At the DFT-PBEsol level, Cu2IrGa (space group P4/mmm) shows an elastic Debye temperature θ_D of 362.7 K. According to DFT-PBEsol, Mo4RuAlN2 (space group P-6m2) has a calculated electronic band gap of 0.00 eV. At the AM05 level, TlBr2I (space group P63/mmc) shows a m_e* of 0.82 m_e. At the MS-PBEl level, VTa4HfC6 (space group P-3m1) shows a volume per atom of 10.9 A^3/atom. At the HISS+SOC level, BaTlS6I (space group P-6m2) shows a calculated electronic band gap of 0.00 eV. According to DFT-PBEsol, RuIr3O8 (space group R-3) has a stiffness matrix element C33 of 559.3 GPa, a stiffness matrix element C44 of 147.4 GPa, an isotropic Poisson ratio (VRH) of 0.292, a speed of sound (longitudinal, polycrystalline) of 6.738 km s⁻¹, a transverse elastic wave velocity in the polycrystal of 3.652 km s⁻¹ and an elastic Debye temperature θ_D of 572.6 K. At the rSCAN level, LaPdSn (space group P-62m) (+1.5% [11-20] uniaxial strain) shows a DOS near E_F (about ±0.2 eV) of 0.272 states/eV per atom. At the DFT-r2SCAN level, HfCu4Zn (space group F-43m) shows an E_form of -0.16 eV atom⁻¹. At the PET-OMAD-S (machine-learned potential) level, Hg3Zn3Se5Te (space group P3m1) (remark: without LO-TO splitting) shows a highest optical phonon frequency at Γ of 225 1/cm. At the DFT-PBEsol level, Ba2CuNiO4 (space group C2/m) (ε_biax = -1% in the (001) plane) shows a largest atomic spin magnetic moment of 0.481 Bohr magnetons, a strain energy of 1.944 meV atom⁻¹ and a mean in-plane stress (negative in compression) of -2.032 GPa. At the WC level, MgAl2O4 (space group R3m) (remark: doubtful: it includes the strain energy of another functional's geometry) shows a total-energy difference E − E_Fd-3m of 50.90 meV atom⁻¹. At the DFT-HSE06 level, SrMgZn2Ge2 (space group P-3m1) shows a calculated electronic band gap of 0.00 eV.